First-principles data

1. Cr₄Sn (#87): r²SCAN a 6.598 Å, cell length c 2.983 Å, crystal density 8.355 g/cm3, average distance from each atom to its closest neighbor 2.508 Å, average bond length from Sn to its 14 closest atoms 2.770 Å
2. Ni₆AuIn₄Bi (#187), tin-on-indium substitution (SnIn) (site 2 of 3), 1 out of 12: r²SCAN+SOC (remark: doubtful: it includes the strain energy of another functional's geometry) substitution energy E_sub 0.02 eV
3. ZrNbNiSi₂ (#12): HSE N(E) within ~0.2 eV of EF 0.339 states/eV per atom
4. Ir₃Rh₅ (#123): HISS calculated bandgap 0.00 eV
5. WTi3O8 (Immm), neutral Ti vacancy (site 2 of 2), 36-atom cell: rMS-RPBEl N(E) within ~0.4 eV of EF 0.281 states/eV per atom, spin polarization near the Fermi level 37.74 %, total magnetic moment per cell 1.966 Bohr magnetons, maximum atom-resolved spin moment 0.469 Bohr magnetons
6. Sb₃Te₂Se₂ (#12), (110) surface, film 12.2 angstroms in thickness: GGA-PBEsol N(E) within ~0.2 eV of EF 0.309 states/eV per atom
7. Li₆AsPS₂Se₆ (#8): LAK directionally averaged hole effective mass (harmonic mean) 1.239 m_e
8. Cu2Te (C2/m), neutral Te vacancy, 24-atom cell, Te-rich: HSE06+D3(BJ) (remark: doubtful: it includes the strain energy of another functional's geometry) E_f 2.71 eV
9. Zr₃SiN (#63), (100) surface, film 6.9 angstroms in thickness: HSEsol calculated bandgap 0.00 eV
10. Cs2MnCl4 (C2/m): LDA maximum atom-resolved spin moment 4.658 Bohr magnetons; vs lab value: Cs2MnCl4 (α (low-temperature, K2NiF4 type), I4/mmm): ordered moment = 4.9 μB (for Mn, 4.2 K, neutron diffraction)
11. BeMg₂ZnS₄ (#5): SOGGA11 E_mix (ref. BeZn₃S₄ and BeMg₃S₄, both I-42m) 0.065 meV atom⁻¹
12. Hf4ZrSe8Te2 (P3m1), neutral Hf vacancy (site 2 of 4), 45-atom cell, from the pure elements: r²SCAN+D3(BJ) E_f 5.20 eV
13. WMo2S6, sheet: GGA-PBEsol EA 4.16 eV
14. CoPd, slab model of the (0001) surface, around 8 Å thick, {111} surface in the parent cubic setting, substitutional Pt on the outermost Pd sites: PBEsol+DMFT maximum long-time d-shell magnetic moment in the paramagnetic phase 1.286 Bohr magnetons, max. d-shell μ_inst 1.818 Bohr magnetons, ratio of the quasiparticle effective mass to the band mass 2.805
15. BaSrZrTiO6 (F-43m): LAK conduction-band effective mass 0.70 m_e
16. TaTe₅ (#63), isolated sheet, 2 ML: optB88-vdW N(E) within ~0.2 eV of EF 0.451 states/eV per atom